Simulation summary

## InGaZnO4 in the amorphous phase, O atom (bonded to 2 In and 1 Ga; 1.55 Å from the defect) at interstitial H (charge +1; as a hydroxyl; nearest metals In at 2.5 Å, Ga at 2.5 Å, Zn at 2.5 Å, In at 2.5 Å and In at 3.0 Å)
LAK on r²SCAN geometries results
remark: such values missed their lab check; a learned potential made the glass
C_Q (e²qQ/h) of ¹⁷O: -2.28 MHz